First-principles data

PbCdSnS3 [P3m1], (11-20) surface, 8.1 Å film by sX-LDA -> EA 3.41 eV